Calculated properties

[PBE+D3(BJ)] Sb4Se3S3 (No. 10): volume per atom = 24.9 A^3/atom